N at the Σ7 (321)[-111] symmetric tilt grain boundary in fcc Cu (interstitial, 1.05 solute atoms per nm²) was studied in r2SCAN, where its minimum N-Cu distance equals 1.91 Å, its q_Bader(N solute) equals -1.24 e and its Δδn (normal expansion, relative to clean GB) equals 0.07 Å.